First-principles data

Within RPBE on rescaled r2SCAN geometries, a free-standing 1.28 nm thick (0001) film of WC (P-6m2) (9 atomic layers, both faces W-terminated, with 6.8 O atoms/nm² adsorbed in an ordered layer on the top face, 300 K, current along [1-100]) (remark: not checked against measurements) is found to have a ballistic conductance per width of 5.87 G₀/nm, a ballistic conductance per cross-sectional area of 0.354 ×10¹⁵ S/m², a ratio to the bulk's ballistic conductance per area of 1.29, a ratio to the bulk's conductivity (at the same constant relaxation time) of 1.28 and a ratio to the clean film's ballistic conductance (along the same crystal direction) of 0.882.
Within rev-vdW-DF2, the band of the bend of CH bonded to two C, Ir and Pt (mixed with the rock of CH2 bonded to C and Ir; the 5th highest in wavenumber of 5 such; 3 modes per cell) at the reacting site after the step Pt(MeCp)Me3 → C9H15Pt* + H* (Pt(MeCp)Me3 dissociates at a C-H bond of the ring's methyl) on uncovered (111) face of iridium (1.0 nm² cell) (remark: such values missed their lab check in r2SCAN+rVV10; the product may have lower forms) is found to have a harmonic wavenumber (intensity-weighted mean) of 784 cm-1.